First-principles data

(0001) face of 4H-SiC with every outermost silicon atom terminated by a single OH, etch step (*C)3Si(OH) + HF(g) → (*C)3SiF + H2O(g) (HF replacing OH), 0.98 nm² slab model | HSE06-D3(BJ)//r²SCAN+rVV10 with a CCSD(T) cluster correction (remark: r2SCAN+rVV10 missed its lab check on barriers; on the hexagonally stacked one of this polytype's two terraces) | reaction barrier measured from the adsorbed initial state: 1.69 eV | ΔE‡ measured from the separated reactants: 1.28 eV | reverse barrier height measured from the adsorbed product state: 1.83 eV